DFT results

formula; symmetry; functional; remark; heat of formation [eV/atom]
HgPb4Se3Te2; R3m; r²SCAN+rVV10+SOC; doubtful: it includes the strain energy of another functional's geometry; -0.39
GaAlZn2Ag2Se6; P1; DFT (LDA); doubtful: it includes the strain energy of another functional's geometry; -0.50
CGe2Si2; R3m; DFT-HSE06; -; 0.44
ZnCuSr2; R3m; PET-OMat-S (machine-learned potential); doubtful: it includes the strain energy of another functional's geometry; -0.16
In3Zn3Co3Zr2Hf; Imm2; DFT-r2SCAN; -; -0.17
Al5CoZr; P4/mmm; DFT-HSE06; doubtful: it includes the strain energy of another functional's geometry; -0.48
Ga2GeTe4; C2/m; DFT-HSE06; -; -0.19
Ni2NbMg; P4/mmm; PET-OMat-S (machine-learned potential); -; -0.15
Zr2N2Se; P-3m1; RPA@r²SCAN; -; -1.75
SnZn4Te5; I4/mmm; optB86b-vdW; doubtful: it includes the strain energy of another functional's geometry; -0.18
Pd2B; C2/m; r²SCAN+rVV10; -; -0.18
CdKCsO2; C2/m; WC; doubtful: it includes the strain energy of another functional's geometry; -1.22
AgLaF4; P4/mmm; DFT-r2SCAN; -; -3.36
chalcopyrite MgGeP2; -; DFT-PBEsol; -; -0.29
Sn2Ge2Se3Te; Pm; DFT (LDA); doubtful: it includes the strain energy of another functional's geometry; -0.22
MnFe2Ni; R-3m; DFT-r2SCAN; -; 0.08
Au2Na3I; P4/mmm; rSCAN; doubtful: it includes the strain energy of another functional's geometry; -0.58
Hf6TeSe3; Amm2; rVV10; -; -0.78
ZnPbSSe; P3m1; DFT-PBEsol; -; -0.57
NbTe2IBr; P-1; HSE06+D3(BJ); -; -0.71
GaZn2AuSr; Imm2; PET-MAD-S 1.6 (machine-learned potential); -; -0.48
Mg6S2Te3Se; Cm; DFT-r2SCAN; -; -1.27
Ga3BP4; R3m; PET-MAD-S 1.6 (machine-learned potential); -; -0.34
WNbSi2C4; P3m1; RPA@r²SCAN; -; 0.13